Pt1 S1 Se1 (R-3m), two-dimensional (2D) nanosheet, 4-layer
functional: r2SCAN+rVV10
CBM depth below vacuum: 5.23 eV

As1 Cu1 Ge1 S1 (R3m), substitutional P on the As site, x_P = 6.25%
functional: PBEsol
density of states within about 0.4 eV of the Fermi energy: 0.119 states/eV per atom

Fe1 Ga2 Y8 (C2/m), (1 1 0) surface plane, 9.5 Å thick layer
functional: PBEsol
density of states within about 0.2 eV of the Fermi energy: 1.184 states/eV per atom

Cd1 Se4 Y2 (I4_1/amd), substitutional Bi on the Se site, 1 out of 16
functional: HSE06
remark: doubtful
net μ_spin per cell: 1 Bohr magnetons
highest spin moment of any atom: 0.366 Bohr magnetons

Mg6 O1 S1 Si2 (C2/m)
functional: MACE-MPA-0 (machine-learned potential)
enthalpy of formation: -0.68 eV/atom

Ba2 O6 Sn1 Ti1 (Fm-3m)
functional: optB88-vdW
V/N: 13.9 Å³ per atom

Ru2Co11NiZn2 (I4/mmm)
functional: PBEsol+DMFT
maximum dynamically screened moment of a d shell in the paramagnetic state: 0.808 Bohr magnetons
maximum short-time (τ = 0) d-shell moment: 1.571 Bohr magnetons
quasiparticle mass renormalisation: 1.937

Hf2Mn3Ga (R-3m)
functional: r²SCAN
cell parameter a: 4.879 Å
cell parameter along the c axis: 12.49 Å

Co5 Ga4 Mg1 (P4/mmm)
functional: PBEsol
bulk elastic modulus: 170 GPa

Ir1 Mo1 Ta1 Ti1 (F-43m), (1 1 0) surface plane, 4.4 Å thick layer
functional: HSE06
work function φ: 4.42 eV

Co1 Mn3 (Pm-3m), substitutional Ru on the Co site, 1 out of 8
functional: PBEsol
remark: doubtful
density of states within about 0.4 eV of the Fermi energy: 1.399 states/eV per atom

In1 N8 Sc6 Y1 (C2/m), neutral In on the Sc site (site 1 of 3), vs. pure elements, 32 atoms/cell
functional: r²SCAN
formation enthalpy: 4.54 eV

alpha-osmium tetraphosphide
functional: r²SCAN
theoretical minimum direct energy gap: 1.197 eV
experiment: OsP4 (h, triclinic, P-1): band gap = 0.6 eV (powder, 450 to 500 K, thermal gap, twice the resistivity activation energy, resistivity vs temperature)

ordered Mg0.5Zn0.5MoN2 (P-3m1), neutral Mo vacancy, vs. pure elements, 32 atoms/cell
functional: BEEF-vdW
formation enthalpy: 6.04 eV

ordered Na0.5Li0.5BeP (P-3m1), substitutional Ga on the Be site, 1 out of 8
functional: r2SCAN+rVV10
theoretical largest spacing between adjacent energy levels near the Fermi level: 1.485 eV
theoretical energy gap between occupied and unoccupied states: 0.000 eV

Nb1 O4 Ru1 (P-42_1m)
functional: HSE06
enthalpy of formation: -1.96 eV/atom